Calculated properties

DFT (r2SCAN) gives C$_3$HfMoTa in Cmcm a shear modulus G of 217 GPa and a Young's modulus E of 528 GPa.
DFT (r2SCAN) gives stannite Cu$_2$SiTe$_4$Zn in I$\bar{4}$2m a shear modulus G of 28 GPa and a Young's modulus E of 72 GPa.
DFT (r2SCAN) gives Ca$_2$O$_6$PbZr in P$\bar{1}$ a shear modulus G of 54 GPa and a Young's modulus E of 142 GPa.
r2SCAN+rVV10 predicts that BaBe$_4$O$_7$Sn in P6$_3$mc has a shear modulus G of 129 GPa and a Young's modulus E of 317 GPa.
r2SCAN+rVV10 predicts that LiCuCdSiSe2S2 in Pc has a shear modulus G of 21 GPa and a Young's modulus E of 57 GPa.
DFT (r2SCAN) gives CuNaS$_4$SiZn in I$\bar{4}$ a shear modulus G of 22 GPa and a Young's modulus E of 60 GPa.
DFT (r2SCAN) gives FNi$_2$O$_{11}$Re$_2$RuTa in Amm2 a shear modulus G of 96 GPa and a Young's modulus E of 250 GPa.
DFT (r2SCAN) predicts that NbPt in P4/mmm has a shear modulus G of 124 GPa and a Young's modulus E of 318 GPa.
DFT (r2SCAN) predicts that Al$_{22}$Ca$_3$N$_{24}$ in P$\bar{3}$m1 has a shear modulus G of 117 GPa and a Young's modulus E of 286 GPa.
DFT (r2SCAN) predicts that Ga$_7$Se$_{10}$ in R32 has a shear modulus G of 19 GPa and a Young's modulus E of 46 GPa.
DFT (r2SCAN) gives Al$_5$Ge in Cmmm a shear modulus G of 23 GPa and a Young's modulus E of 62 GPa.
DFT (PBEsol) predicts that CsPt5SnTe2 in Cmmm has a shear modulus G of 21 GPa and a Young's modulus E of 56 GPa.